Calculated properties

(0001) face of alpha-quartz SiO₂ bearing 9.7 geminal silanols per square nanometer, etch step (*O)SiF3 + FNO(g) → *ONO + SiF4(g) (FNO breaking the last Si-O back bond; once the site has reacted with 1 HF), 1.44 nm² surface cell
functional: r²SCAN+rVV10
final-state length of the newly formed O–N bond: 1.42 angstrom